Simulation summary

Q: What does r2SCAN give for GdGe39SbSe32S7 (space group P1)?
A: The ΔE$_{f}$ is -0.21 eV atom⁻¹.

Task: estimate the HSEsol result for tetragonal Al$_{7}$Ga$_{8}$ZnPbAg$_{15}$Se$_{32}$ (space group #81).
Answer: magnetic moment per atom 0.00 Bohr magnetons per atom

Q: What does r2SCAN+rVV10 give for AgCuAl2Te4 (space group I-4)?
A: The mass per unit volume is 5.34 g cm⁻³, the ΔE vs. competing phases is 7 meV/atom and the cohesive energy E$_{c}$ is 3.49 eV atom⁻¹.

Task: estimate the r2SCAN result for monoclinic AlScMgCa$_{2}$SiS$_{8}$ (space group #11).
Answer: B$_{0}$ 54 GPa

Task: estimate the r2SCAN result for triclinic Ba$_{2}$B$_{2}$O$_{5}$ (space group #2).
Answer: proportion of the equilibrium particle surface occupied by the dominant facet type 33 % and equilibrium morphology flatness 1.46

Task: estimate the optB86b-vdW result for triclinic In$_{8}$BeSr$_{3}$I$_{32}$ (space group #1).
Answer: ΔE$_{f}$ -0.70 eV atom⁻¹

Task: estimate the an optimally tuned hybrid (PBE-based) result for tetragonal TaAlSrBaO$_{6}$ (space group #129).
Answer: tuned short-range exact-exchange admixture 25.9 % and spatial spread of the Wannier orbital on which the hybrid functional is tuned 1.56 Å²

Task: estimate the r2SCAN+rVV10 result for orthorhombic TiBeK$_{2}$O$_{4}$ (space group #29).
Answer: ΔE$_{f}$ -2.74 eV atom⁻¹

Task: estimate the r2SCAN+rVV10 result for an Ag interstitial defect in tetragonal SnIn$_{2}$Mg$_{3}$Te$_{8}$ (space group #81).
Answer: lattice volume expansion due to a single silver interstitial 14.6 Å3 and Ag-induced change in net cell magnetic moment (one atom added) 0.00 μB

Task: estimate the r2SCAN result for orthorhombic CrLaSi$_{2}$ (space group #63).
Answer: G 64 GPa and E 154 GPa

Task: estimate the HSE06 result for tetragonal ZnMg$_{3}$O$_{4}$ (space group #139).
Answer: theoretical min. direct gap 5.57 eV

Q: What does r2SCAN give for cubic GaCa$_{3}$ (space group #221)?
A: The volume is 30.6 Å³ per atom.